DFT results

HSE06-D3(BJ)//r2SCAN+rVV10 gives the reaction Ga(CH3)3(g) + H* → Ga(CH3)2* + CH4(g) (exchange with a surface group; the two bonds swap partners) at a surface Si atom on (001)-oriented silicon with a chemisorbed hydrogen adlayer (2×1 reconstruction) (calculated in a cell of 2.36 square nanometers) (remark: its k-points omit Γ, so the gap may be too wide) a lowest unoccupied eigenvalue of the final-state slab (E_vac = 0, any gas-phase product removed) of -3.09 eV.

HSE06-D3(BJ)//r2SCAN+rVV10 predicts that the etch step (*Ge)2(*GeH)GeH + MeOH(g) → (*Ge)2(*GeH)Ge(OCH3) + H2(g) (MeOH replacing H) on Ge(100)-(2×1), with one H on each dimer atom (1.28 nm² cell) (remark: its k-points omit Γ, so the gap may be too wide) has a lowest unoccupied eigenvalue of the reacted slab, referenced to the vacuum level, with no gas-phase products present of -3.46 eV.

HSE06-D3(BJ)//r2SCAN+rVV10 gives the reaction N-SiH2(NEt2)* + N → N-SiH(NEt2)* + NH (hydrogen abstraction by a radical; following N-H* + SiH2(NEt2)2 → N-SiH2(NEt2)* + HNEt2; the grafted Si is bonded to one NH of the surface) on NH₂/NH-terminated β-Si₃N₄(0001) (6.0 and 6.0 nm⁻², respectively) (calculated in a cell of 1.50 square nanometers) a lowest unoccupied eigenvalue of the final-state slab (E_vac = 0, any gas-phase product removed) of -1.54 eV.

HSE06-D3(BJ)//r2SCAN+rVV10 predicts that the etch step (*O)Si(CH3)3 + HCl(g) → *OH + SiCl(CH3)3(g) (HCl breaking the last Si-O back bond) on α-cristobalite SiO₂ cut along the (101) plane and hydroxylated to 4.9 Q³ Si–OH groups per nm² (computational cell spanning 1.63 nm² in the surface plane) has a lowest unoccupied eigenvalue of the reacted slab, referenced to the vacuum level, with no gas-phase products present of -1.44 eV.

r2SCAN+rVV10 predicts that the reaction CH3* + H* → CH4(g) (recombinative desorption) at two top atoms that surface each other across a trough (Si-CH3 and Ge-H) on otherwise H-covered Si(110) (1.25 nm² cell) (remark: its k-points omit Γ, so the gap may be too wide) has a lowest unoccupied eigenvalue of the final-state slab (E_vac = 0, any gas-phase product removed) of -4.04 eV.